Calculated properties

Formula & Space group & Theory & Remark & Pugh's ductility index (B/G) & Longitudinal sound velocity [km/s] & v$_{t}$ [km/s] & Average sound speed v$_{avg}$ [km/s] & Debye temperature [K] & Lower limit of lattice thermal conductivity [W/m-K] \\
\hline
ZrCuZn3 & P21/m & r²SCAN & metallic, and in good metals electrons carry most of the heat & 2.98 & 4.64 & 2.24 & 2.51 & 302 & 0.83 \\
nickel palladium silicide (Ni$_{7}$PdSi$_{8}$) & P$\bar{1}$ & r²SCAN & metallic, and in good metals electrons carry most of the heat & 2.11 & 6.81 & 3.67 & 4.10 & 528 & 1.5 \\
ordered Mg$_{0.875}$Cd$_{0.0625}$Zn$_{0.0625}$O & Pmmm & r²SCAN & - & 1.40 & 8.82 & 5.34 & 5.90 & 826 & 2.4 \\
Ta-Pd-Ag compound TaPd$_{6}$Ag & P4/mmm & r²SCAN & metallic, and in good metals electrons carry most of the heat & 2.84 & 4.61 & 2.26 & 2.54 & 304 & 0.82 \\
lanthanum ruthenium telluride (La$_{3}$RuTe$_{2}$) & I4/mmm & r2SCAN+rVV10 & metallic, and in good metals electrons carry most of the heat & 2.07 & 3.60 & 1.95 & 2.18 & 205 & 0.42 \\
Ca4Au5Si3 & Cm & r²SCAN & metallic, and in good metals electrons carry most of the heat & 2.10 & 4.02 & 2.17 & 2.42 & 263 & 0.62 \\
cesium silver oxide (Cs$_{3}$AgO$_{2}$) & Pnnm & r2SCAN+rVV10 & - & 2.52 & 2.67 & 1.36 & 1.52 & 149 & 0.33 \\
CoGeTe & Pbca & r²SCAN & - & 1.28 & 5.30 & 3.28 & 3.62 & 413 & 0.97 \\